{"formula": "Ta2PtAg3", "sg": "R-3m", "xc": "r2SCAN", "volume [Å³/atom]": 17}